First-principles data

[DFT (r2SCAN)] Hf3CuGa3 (C2/m): density = 11.03 g/cm^3, E_compound − E_competing phases = 22 meV atom⁻¹, cohesive energy per atom = 5.02 eV per atom, N(EF) = 0.62 per eV per atom
[DFT (r2SCAN)] Ti4AgZn (P4/mmm): density = 6.09 g/cm^3, E_compound − E_competing phases = -2 meV atom⁻¹, cohesive energy per atom = 3.96 eV per atom, N(EF) = 0.62 per eV per atom
[DFT-PBEsol] Rb3BaNb4(PO4)8 (C2/m): density = 3.36 g/cm^3, E_compound − E_competing phases = 2 meV atom⁻¹, N(EF) = 0.12 per eV per atom
[DFT (r2SCAN)] MoGa2 (P6_222): density = 8.58 g/cm^3, E_compound − E_competing phases = 138 meV atom⁻¹, cohesive energy per atom = 3.82 eV per atom, N(EF) = 0.84 per eV per atom
[DFT (r2SCAN)] ThHfNb2C4 (P2/m): density = 10.03 g/cm^3, E_compound − E_competing phases = 179 meV atom⁻¹, cohesive energy per atom = 7.49 eV per atom, N(EF) = 0.37 per eV per atom
[r²SCAN+rVV10] HfGeTe (P4/nmm), no spin: density = 9.17 g/cm^3, cohesive energy per atom = 5.20 eV per atom, N(EF) = 0.191 per eV per atom; vs measured: HfGeTe (tetragonal, P4/nmm): density = 9.88 g/cm³ (X-ray density)
[r²SCAN+rVV10] Sc7SbSe5 (Cmcm): density = 5.04 g/cm^3, E_compound − E_competing phases = 39 meV atom⁻¹, cohesive energy per atom = 5.13 eV per atom, N(EF) = 0.59 per eV per atom
[DFT (r2SCAN)] Fe2Pd5 (I4/mmm): density = 10.71 g/cm^3, E_compound − E_competing phases = 12 meV atom⁻¹, cohesive energy per atom = 4.41 eV per atom, N(EF) = 0.58 per eV per atom
[DFT (r2SCAN)] Mg6AuIn3 (P4/mmm): density = 5.23 g/cm^3, E_compound − E_competing phases = 56 meV atom⁻¹, cohesive energy per atom = 2.29 eV per atom, N(EF) = 0.39 per eV per atom
[DFT (r2SCAN)] LaNi2GeSb (P4/nmm): density = 8.06 g/cm^3, E_compound − E_competing phases = 8 meV atom⁻¹, cohesive energy per atom = 4.69 eV per atom, N(EF) = 0.45 per eV per atom
[r²SCAN+U] Ba7Ca2Mn3Nb2O20 (R-3m): density = 5.43 g/cm^3, E_compound − E_competing phases = 26 meV atom⁻¹
[DFT (r2SCAN)] SrPdZn (Pnma), no spin: density = 6.47 g/cm^3, cohesive energy per atom = 3.02 eV per atom, N(EF) = 0.368 per eV per atom